{"formula": "CrPtF6", "sg": "P-1, #2", "case": "FM", "xc": "DFT (PBEsol)", "energy of formation [eV/atom]": -1.8}
{"formula": "Mg3Pb3Se5Te", "sg": "P3m1, #156", "xc": "TM", "energy of formation [eV/atom]": -0.7}
{"formula": "Cs2I3BrF2", "sg": "I4mm, #107", "xc": "DFT (PBEsol)", "energy of formation [eV/atom]": -1.5}
{"formula": "BeCuSn2As4", "sg": "I-4, #82", "xc": "PET-MAD-S 1.6 (machine-learned potential)", "energy of formation [eV/atom]": -0.1}
{"formula": "BaCu4P2", "sg": "R-3m, #166", "xc": "PET-OMat-S (machine-learned potential)", "energy of formation [eV/atom]": -0.4}
{"formula": "LiScRhPt", "sg": "F-43m", "xc": "r2SCAN meta-GGA", "energy of formation [eV/atom]": -0.9}
{"formula": "Cu5Hg2Al", "sg": "I4/mmm", "xc": "r2SCAN meta-GGA", "energy of formation [eV/atom]": 0.0}
{"formula": "Fe2Co5Ni2Si", "sg": "P4/mmm", "xc": "OFR2", "energy of formation [eV/atom]": 0.1}
{"formula": "Sn2BO3Br", "sg": "P321, #150", "xc": "MACE-MPA-0 (machine-learned potential)", "energy of formation [eV/atom]": -1.7}
{"formula": "BaPbTi2O6", "sg": "Cm, #8", "xc": "r2SCAN meta-GGA", "energy of formation [eV/atom]": -3.0}
{"formula": "Ni2S2ClI", "sg": "Pmm2", "xc": "r²SCAN+rVV10", "energy of formation [eV/atom]": -0.5}
{"formula": "CaCuAs", "sg": "P6_3/mmc, #194", "xc": "PET-MAD-S 1.6 (machine-learned potential)", "energy of formation [eV/atom]": -1.0}
{"formula": "Hf2TaTiCr8", "sg": "P-4m2", "xc": "r2SCAN meta-GGA", "energy of formation [eV/atom]": 0.1}
{"formula": "Zr2Ir2SnAl", "sg": "P-6m2, #187", "xc": "RPA@r²SCAN", "energy of formation [eV/atom]": -0.7}
{"formula": "ReRu3", "sg": "P63/mmc", "xc": "SevenNet-0 (machine-learned potential)", "energy of formation [eV/atom]": -0.1}
{"formula": "CaFeCoSiGe", "sg": "P4mm, #99", "xc": "DFT (PBEsol)", "energy of formation [eV/atom]": -0.5}
{"formula": "C13H6Te12", "sg": "P-1", "xc": "TM", "remark": "doubtful: it includes the strain energy of another functional's geometry", "energy of formation [eV/atom]": 0.5}
{"formula": "Ti3WCo2Ge3", "sg": "Amm2, #38", "xc": "r2SCAN meta-GGA", "energy of formation [eV/atom]": -0.5}
{"formula": "In3Te2S2", "sg": "C2/m, #12", "xc": "DFT (PBEsol)", "energy of formation [eV/atom]": -0.4}
{"formula": "CuHf2Sb3", "sg": "P-4m2, #115", "xc": "DFT (PBEsol)", "energy of formation [eV/atom]": -0.4}
{"formula": "Ti5NbC2As2", "sg": "Amm2, #38", "xc": "r²SCAN+rVV10", "remark": "doubtful: it includes the strain energy of another functional's geometry", "energy of formation [eV/atom]": -1.0}
{"formula": "Fe12GaGe3", "sg": "Imm2, #44", "case": "FM", "xc": "r2SCAN meta-GGA", "remark": "doubtful: it includes the strain energy of another functional's geometry", "energy of formation [eV/atom]": 0.0}
{"formula": "Mo3GaC2", "sg": "P6_3/mmc, #194", "xc": "RPA@r²SCAN", "energy of formation [eV/atom]": -0.1}
{"formula": "Zr2TeSe", "sg": "P-6m2, #187", "xc": "BEEF-vdW", "energy of formation [eV/atom]": -1.0}